Calculated properties

amorphous InGaO_x (In/Ga = 1/1), Ga atom (bonded to 4 O; 2.96 Å from the defect) at interstitial H (charge -1; as H on metal; nearest metals In at 1.8 Å, Ga at 2.9 Å, Ga at 3.0 Å, Ga at 3.2 Å and Ga at 3.3 Å); LAK on r2SCAN geometries (remark: such values missed their lab check; a learned potential made the glass; usually not the lowest form at this charge); ⁷¹Ga quadrupole coupling C_Q (eQV_zz/h) 17.2 MHz
amorphous GaZnO_x (Ga/Zn = 1/1), Ga atom (bonded to 4 O; 3.90 Å from the defect) at interstitial H (charge -1; as a hydroxyl; nearest metals Zn at 2.2 Å, Zn at 2.3 Å, Ga at 2.4 Å, Ga at 2.5 Å and Zn at 2.6 Å); LAK on r2SCAN geometries (remark: such values missed their lab check; a learned potential made the glass; metals trap two of the electrons; includes a lasting rearrangement of the glass); ⁷¹Ga quadrupole coupling C_Q (eQV_zz/h) 17.8 MHz
a-InGaZnO4 model prepared by cooling at 3 K/ps, Ga atom (bonded to 5 O; 3.47 Å from the defect) at an O vacancy holding one H (charge -1; as H on metal; the missing O was bonded to 1 In, 1 Ga and 2 Zn; nearest metals Zn at 1.3 Å, Ga at 1.9 Å, Zn at 1.9 Å, In at 2.6 Å and Ga at 3.2 Å); HSE06 on r2SCAN geometries (remark: such values missed their lab check; a learned potential made the glass; it may ionize in a larger cell; metals trap two of the electrons, and in HSE06 such forms are almost never as stable as charge +1); ⁷¹Ga quadrupole coupling C_Q (eQV_zz/h) 12.4 MHz
amorphous phase of In-Ga-Zn-O with 1:3:2 cation stoichiometry, Ga atom (bonded to 5 O at 1.84 to 2.08 Å), undefected host, quenched structure no. 6; HSE06 on r2SCAN geometries (remark: such values missed their lab check; a learned potential made the glass); ⁷¹Ga quadrupole coupling C_Q (eQV_zz/h) -20.4 MHz